Computed values

Calculations on CoPS in Pca21 with G0W0 with the Wannier-Mott model (from r2SCAN) (remark: with the Wannier-Mott model standing in for that equation, estimated for the indirect exciton, with the direct one at 2.05 eV) yield a calculated optical gap by G0W0 and the Bethe-Salpeter equation of 1.81 eV. In the lab, CoPS (pyrite-type derivative, tetragonal) shows a band gap of 0.4 eV (298 K). Calculations on ReLaCaC₂ in Pnma with r²SCAN yield a net magnetic moment of 0.0 μB per atom. With DD-r2SCANH with spin-orbit coupling, we obtain for vacancy-ordered double perovskite caesium hafnium iodide an excess of the least direct gap over the band gap by DD-r2SCANH of 0.00 eV. With r²SCAN, we obtain for NaLiTe in F-43m a net magnetic moment of 0.0 μB per atom. Calculations on Fr₂Se₂ in P-62m with r2SCAN+rVV10 yield a net magnetic moment of 0.0 μB per atom. Calculations on Co₂CaGe₂ in I4/mmm with the RPA on formation and cohesion (on PBEsol's orbitals) (remark: from ferromagnetic hcp Co) yield a formation energy by the RPA of -0.44 eV per atom. Calculations on LiMo3Se3 in P63/m with r²SCAN yield a volume of 22 Å³ per atom. Calculations on ZnHoPO in R-3m with GGA-PBE yield a density of 6.98 g/cm³ and an energy above competing phases of -24 meV/atom. With r2SCAN+U, we obtain for Ag2TiF7 in P21 a net magnetic moment of 0.0 μB per atom. Calculations on Pb₂BrCl₃ in Pmc2₁ with r2SCAN+rVV10 yield a volume of 30 Å³ per atom. Calculations on GaPtTiLi in F-43m with r²SCAN yield a density of 9.18 g/cm³, an energy above competing phases of 184 meV/atom, a cohesive energy of 4.38 eV/atom and a states at Fermi level of 0.56 per eV per atom. With r2SCAN+rVV10, we obtain for Sn₂BiSe₂I₃ in Cmc2₁ a volume of 34 Å³ per atom. With PBEsol against the same mixture, we obtain for SrCuSb in P63/mmc (compare: mixture) an energy in PBEsol above the mixture of its competing phases of -61 meV per atom. Calculations on Mn₃Cs₂Se₄ in Ibam with r2SCAN+rVV10 yield a largest atomic moment of 4.22 μB, a magnetisation of 0.00 T and a lead of parallel spins over the best other order of -246 meV per magnetic atom. Calculations on BaSmIr in Pnma with r²SCAN yield a formation energy of -0.5 eV per atom. Calculations on FeMnY₂O₆ in P2₁/c with r²SCAN yield a calculated band gap of 0.0 eV.